## V5MnSi2 [P-4m2, no. 115], +0.75% [001] uniaxial strain
r²SCAN results
theoretical energy band gap: 0.00 eV

## AgCu2F4 [P-42m, no. 111], under 1 GPa pressure
PBEsol+D3(BJ) results
average DOS within approximately ±0.2 eV of the Fermi level: 0.651 states/eV per atom
spin polarisation near the Fermi level: -99.23 %
highest spin magnetic moment among all atomic sites: 0.408 μB

## Mg2YAsO6 [R3]
GGA-PBEsol results
electron effective mass m*: 0.49 m_e

## Co4Cu [R-3m]
EAM (force field) results
average volume per atom: 11.3 Å3/atom

## CaRhP [P42/mmc]
r²SCAN results
refractive index at 193 nm: 1.794
193 nm extinction coefficient: 1.262

## Cd2Pb3Sn3S8 [Pmm2], +1.5% uniaxial strain along [100], other dimensions held
SOGGA results
theoretical energy band gap: 0.00 eV

## Mg2Al2FeS6 [C2/m]
SCAN results
remark: doubtful: it includes the strain energy of another functional's geometry
formation energy per atom: -1.22 eV atom⁻¹

## CsAuO [I4/mmm, no. 139]
GGA-PBEsol results
C33: 49.61 GPa
C44: 5.46 GPa
ν_VRH: 0.333
longitudinal acoustic velocity (polycrystalline average): 2.316 km s⁻¹
S-wave velocity of the polycrystalline material: 1.160 km s⁻¹
Debye temperature (elastic): 130.7 K

## Sc4SbTe3 [Pmm2, no. 25]
HISS results
remark: doubtful: the k-mesh, or the interpolation on it, may be too coarse
average DOS within approximately ±0.2 eV of the Fermi level: 0.322 states/eV per atom

## NbGeO4 [Cmmm, no. 65]
PET-OMAD-S (machine-learned potential) results
average volume per atom: 10.5 Å3/atom

## ordered Y2In0.5Ga0.5N [P-6m2, no. 187]
PET-OMat-S (machine-learned potential) results
bulk modulus B: 83 GPa

## Ba4Zn2Al [R-3m, no. 166]
LDA (VWN) results
average DOS within approximately ±0.2 eV of the Fermi level: 0.972 states/eV per atom